r2SCAN + harmonic transition-state theory run on As dangling bond backed by two Ga and one As, near the Al2O3/As-terminated GaAs(001) interface, 1.6 Å into the GaAs from interface 2, the lower As-terminated (001) face of GaAs against Al2O3, total charge +1, reaction: As-H + H in a bond of the channel → bare As + H2 (remark: one path at one site in one model; a route with other bond changes is lower; the bonds that change differ from those named; an end point may not be fully relaxed; only H's modes are counted, with one too many at the saddle; no tunnelling; not checked against measurements) finished: H/D KIE for the forward step at 125 °C = 1.8, H/D KIE for the forward step at 400 °C = 1.3
r2SCAN + harmonic transition-state theory run on an O vacancy near the interface of HfO2 on Ge(001), 1.2 Å into the amorphous HfO2 from interface 1, the upper (001) face of Ge against HfO2, total charge +1, reaction: H in the O vacancy → the vacancy + H on a nearby anion (remark: one path at one site in one model; only H's modes are counted; no tunnelling; not checked against measurements) finished: H/D KIE for the forward step at 125 °C = 2.4, H/D KIE for the forward step at 400 °C = 1.8